the product complex of the gas-phase ligand exchange InCl3 + AlH3 → InHCl2 + AlH2Cl (singlet) was studied in r²SCAN-D4//ωB97X-D3(BJ) (remark: not checked against measurements), where its enthalpy at 298 K relative to the separated reactants equals -215.4 kJ/mol.
Within rev-vdW-DF2, an ordered monolayer of the thiol C2H6S (R-SH → RS* + ½ H2, R = ethyl) on bare Cu(111) (5.21 molecules per nm², 2 per cell) (remark: not checked against measurements; without the metal adatoms that real thiolates bind) is found to have a reaction energy per molecule (from the uncoated surface and the gas, negative if favourable) of -1.18 eV and a reaction energy per area (from the uncoated surface and the gas, negative if favourable) of -6.1 eV/nm².
La,Ge-codoped polar orthorhombic (Pca2_1) ZrO2 with La on 6.25% and Ge on 3.12% of the cation sites and compensating vacancies on 1.56% of the O sites (zero stress, one Zr29La2GeO63 special quasirandom structure (SQS)) was studied in HSE06 (remark: not checked against measurements; the polar phase is strongly distorted), where its lattice constant a equals 5.283 Å, its lattice constant b equals 5.101 Å and its lattice constant c equals 5.131 Å.
An O atom (bonded to 2 In and 1 Ga; 2.54 Å from the defect) at an O vacancy (charge +2; the missing O was bonded to 3 In; nearest metals In at 1.9 Å, In at 2.3 Å, In at 2.4 Å, In at 3.1 Å and Ga at 3.2 Å) in amorphous indium-gallium oxide (1:1 In:Ga) was studied in LAK on r²SCAN geometries (remark: such values missed their lab check; a learned potential made the glass), where its quadrupole coupling C_Q of ¹⁷O equals -3.33 MHz.